Calculated properties

1. Y2Al3Ge [Pmm2]: r2SCAN L* value 78, redness (a*) 2, CIE b* 5, CIELAB chroma C* 6